First-principles data

When CSiO4 (C2, no. 5) is calculated with DFT-PBE, the volume is 11.0 Å³/atom.